Calculated properties

crystal & space group & case & method & remark & result \\
\hline
Mo4TiSSe9 & P3m1, #156 & - & r2SCAN+rVV10 & - & minimum optical phonon frequency ω_min at the Γ point (imaginary modes negative) 14.69 cm⁻¹ \\
Ni3AgSn2Sb & Cm, #8 & - & SevenNet-l3i5 (machine-learned potential) & - & minimum optical phonon frequency ω_min at the Γ point (imaginary modes negative) 61.56 cm⁻¹ \\
RbAuF6 & R-3, #148 & - & SevenNet-0 (machine-learned potential) & - & minimum optical phonon frequency ω_min at the Γ point (imaginary modes negative) 62.05 cm⁻¹ \\
YGa3 & Pm-3m, #221 & -1% biaxial strain in the (001) plane & PET-MAD-S 1.6 (machine-learned potential) & - & minimum optical phonon frequency ω_min at the Γ point (imaginary modes negative) 50.97 cm⁻¹ \\
HfAu2 & I4/mmm, #139 & - & WC & - & minimum optical phonon frequency ω_min at the Γ point (imaginary modes negative) 106.9 cm⁻¹ \\
L10 FeNi & P4/mmm & - & SevenNet-0 (machine-learned potential) & - & minimum optical phonon frequency ω_min at the Γ point (imaginary modes negative) 172.8 cm⁻¹ \\
BeZnSeTe & Pmm2, #25 & - & GGA-PBEsol & - & minimum optical phonon frequency ω_min at the Γ point (imaginary modes negative) 80.74 cm⁻¹; mean high-frequency relative permittivity 7.585; static refractive index n(0) averaged over directions 2.754 \\
Sc2Ga2SnO8 & C2/m, #12 & - & MACE-MPA-0 (machine-learned potential) & - & minimum optical phonon frequency ω_min at the Γ point (imaginary modes negative) 57.16 cm⁻¹ \\
Ir2RhCo4Ni & P4/mmm, #123 & - & GGA-PBEsol & - & minimum optical phonon frequency ω_min at the Γ point (imaginary modes negative) 109.1 cm⁻¹ \\
SnMnO4 & P21/c, #14 & - & MACE-MPA-0 (machine-learned potential) & - & minimum optical phonon frequency ω_min at the Γ point (imaginary modes negative) 111.4 cm⁻¹ \\
Pd5AuBi & P4/mmm, #123 & - & GGA-PBEsol & - & minimum optical phonon frequency ω_min at the Γ point (imaginary modes negative) 74.85 cm⁻¹ \\
ordered In0.5Al0.5Ag3 & P4/mmm, #123 & - & GAM & - & minimum optical phonon frequency ω_min at the Γ point (imaginary modes negative) 79.04 cm⁻¹ \\
Ag5Sn3 & C2/m & - & PET-OMAD-S (machine-learned potential) & - & minimum optical phonon frequency ω_min at the Γ point (imaginary modes negative) 28.32 cm⁻¹ \\
LaGa2 & P6/mmm, #191 & +2% uniaxial strain along [1-100], other dimensions held & HISS & - & minimum optical phonon frequency ω_min at the Γ point (imaginary modes negative) 69.75 cm⁻¹ \\
Rb2SiH6 & Fm-3m, #225 & - & GGA-PBEsol & - & minimum optical phonon frequency ω_min at the Γ point (imaginary modes negative) 89.34 cm⁻¹; mean high-frequency relative permittivity 3.111; static refractive index n(0) averaged over directions 1.764; linear birefringence (e-ray index minus o-ray index) 0.000 \\
WSnS2Se2 & P-3m1 & - & rVV10 & - & minimum optical phonon frequency ω_min at the Γ point (imaginary modes negative) 27.20 cm⁻¹ \\
ordered Y2Se0.5Te2.5 & C2/m, #12 & - & r²SCAN & - & minimum optical phonon frequency ω_min at the Γ point (imaginary modes negative) 44.92 cm⁻¹ \\
MoIrNi & P21/m, #11 & - & SevenNet-l3i5 (machine-learned potential) & doubtful: it relaxed to a cell whose proportions differ from the given one's by over 8% & minimum optical phonon frequency ω_min at the Γ point (imaginary modes negative) 88.63 cm⁻¹ \\
UNi5 & F-43m & +1% biaxial strain in the (001) plane & r²SCAN & - & minimum optical phonon frequency ω_min at the Γ point (imaginary modes negative) 88.84 cm⁻¹ \\
ordered AlAs0.875Sb0.125 & I-42m, #121 & - & GFN1-xTB (tight binding) & - & minimum optical phonon frequency ω_min at the Γ point (imaginary modes negative) 29.30 cm⁻¹ \\
La2C2P4ClF & Pm, #6 & - & PET-MAD-S 1.6 (machine-learned potential) & doubtful: it relaxed to a cell whose proportions differ from the given one's by over 8% & minimum optical phonon frequency ω_min at the Γ point (imaginary modes negative) 57.56 cm⁻¹ \\
CaCo2Ga2 & I4/mmm, #139 & - & PET-OMat-S (machine-learned potential) & - & minimum optical phonon frequency ω_min at the Γ point (imaginary modes negative) 87.35 cm⁻¹ \\
InB6N4P3 & Imm2, #44 & - & PET-OMat-S (machine-learned potential) & - & minimum optical phonon frequency ω_min at the Γ point (imaginary modes negative) 103.7 cm⁻¹ \\
CsHgSbCl6 & P312, #149 & - & PET-OMat-S (machine-learned potential) & - & minimum optical phonon frequency ω_min at the Γ point (imaginary modes negative) -29.51 cm⁻¹ \\
Lu9ZnGa2 & Cmmm, #65 & - & r²SCAN & - & minimum optical phonon frequency ω_min at the Γ point (imaginary modes negative) 61.91 cm⁻¹ \\
Li2ScGaSe2Te2 & P1 & - & PET-OMAD-S (machine-learned potential) & - & minimum optical phonon frequency ω_min at the Γ point (imaginary modes negative) 34.41 cm⁻¹ \\
VPt3S3Se5 & P3m1, #156 & - & r2SCAN+D3(BJ) & - & minimum optical phonon frequency ω_min at the Γ point (imaginary modes negative) -66.34 cm⁻¹ \\
Y2ZnSi & P4/mmm, #123 & - & SevenNet-0 (machine-learned potential) & - & minimum optical phonon frequency ω_min at the Γ point (imaginary modes negative) 74.24 cm⁻¹ \\
V3Cr3Ge2 & R32 & - & MACE-MPA-0 (machine-learned potential) & - & minimum optical phonon frequency ω_min at the Γ point (imaginary modes negative) 135.4 cm⁻¹ \\
CO2-III & Cmce, #64 & +2.25% biaxial strain in the (010) plane & PET-MAD-S 1.6+D3(BJ) (machine-learned potential) & - & minimum optical phonon frequency ω_min at the Γ point (imaginary modes negative) 49.18 cm⁻¹ \\
LaAgSb & P63/mmc, #194 & - & PET-OMat-S (machine-learned potential) & - & minimum optical phonon frequency ω_min at the Γ point (imaginary modes negative) 38.72 cm⁻¹ \\
LiLa2NbO6 & P21/c & - & SevenNet-0 (machine-learned potential) & - & minimum optical phonon frequency ω_min at the Γ point (imaginary modes negative) 60.21 cm⁻¹ \\